Bi2Te2S in Pnma was studied in a fit to the RPA's screening (on r2SCAN's bands), where its range-separation parameter μ equals 1.17 Å⁻¹.
ZnSeO3 in Pnma was studied in r2SCAN meta-GGA, where its bulk modulus B0 equals 94 GPa.
ZnMoO4 in P2/c was studied in r2SCANh, where its magnetic moment equals 0.00 μB per atom.
chalcopyrite ZnGeP2 in I-42d was studied in HSEsol, where its magnetic moment equals 0.00 μB per atom.
CuNbO3 in C2/m was studied in HSE06 with independent particles, at long wavelengths, where its static-limit birefringence Δn(0) at the HSE06 independent-particle level equals 0.134 and its static refractive index (HSE06, independent-particle approximation) equals 2.17.
Sr3CuNb2O9 in C2/m was studied in HSE06 hybrid DFT, where its calculated minimum direct band gap equals 4.14 eV and its calculated electronic band gap Eg with SOC included equals 3.92 eV.
Within anisotropic Eliashberg theory in r2SCAN, WAs2 in C2/m is found to have a Tc (anisotropic Eliashberg, r2SCAN) of 2.0 K.
Within r2SCAN meta-GGA, Sc6O in P-31m is found to have a formation energy per atom of -0.90 eV/atom.
Within r2SCAN meta-GGA, half-Heusler TiPdSn in F-43m is found to have an electronic contribution to the dielectric constant from r2SCAN of 21.70.
Within r2SCAN meta-GGA, ordered Mg0.75Cd0.25S in Pmn2_1 (temperature: 300) is found to have a maximum directional lattice thermal conductivity at 300 K from the Boltzmann transport equation with r2SCAN of 9.47 W/m-K, an isotopically pure average lattice thermal conductivity at 300 K (r2SCAN, BTE) of 9.15 W/m-K, a 4-phonon to total scattering rate ratio for heat-carrying modes (phonon BTE, r2SCAN, 300 K) of 9.6 %, a phonon MFP at 50% of cumulative κL at 300 K from the Boltzmann transport equation with r2SCAN of 127.3 nm, a r2SCAN phonon thermal conductivity in the a direction at 300 K from Boltzmann transport theory of 9.28 W/m-K and a b-axis lattice thermal conductivity at 300 K from the Boltzmann transport equation with r2SCAN of 7.93 W/m-K.
Within r2SCAN meta-GGA, NaCu3As2 in C2/m is found to have a r2SCAN electron-phonon resistivity at 300 K in the lowest-resistivity direction, including any SOC correction of 13.08 uOhm cm.
Within r2SCAN meta-GGA, CsSbTeO6 in Imma is found to have a mean atomic volume of 14.9 Å^3/atom.